At the r2SCAN (VASP, relaxed, mesh: 1, repeats: 2x1x1) level, the Si⁰→Si¹⁺→O migration step of hydrogen at the (001)-oriented Si/SiO<sub>2</sub> interface (structural model A, entry no. 16, Si–Si = 2.34 Å, Si–O–Si = 139°) for total charge +1 shows a migration barrier of 1.41 eV.
According to HSE06 (CP2K, on a learned potential's structure), fluorine diffusion along the Si²⁺-O-Si³⁺ bridge (site 11, bond angle 135°) in model C of the Si(110)/SiO<sub>2</sub> interface carrying a net charge of -1 has a migration barrier of 0 eV.
According to HSE, S hopping along Si¹⁺-O-Si³⁺ at a Si(110)/SiO2 interface, model A (across 14: Si-O-Si 143°) has a migration barrier of 1.04 eV.
At the HSE06 (VASP, on relaxed structures, force limit: 0.12, test path: True) level, phosphorus diffusing along Si³⁺–O–Si⁴⁺ bridge 19 (bond angle 143°) in SiO<sub>2</sub>/Si(110) interface model A strained by +3.5% shows a migration barrier of 0.21 eV.